First-principles data

| Compound | Symmetry | Theory | Result |
|---|---|---|---|
| Nb6InBi | Pm-3, #200 | r2SCAN meta-GGA | reflectivity at 450 nm 56 %; reflectivity at 550 nm 54 %; reflectivity at 633 nm 58 %; reflectivity at 650 nm 59 % |
| Ba4CaLa3Te8 | R-3m | r²SCAN+rVV10 | avg. Bader vol. (Ba) 29.3 Å3; avg. Bader vol. (Ca) 15.4 Å3; avg. Bader vol. (La) 25.0 Å3; avg. Bader vol. (Te) 49.1 Å3 |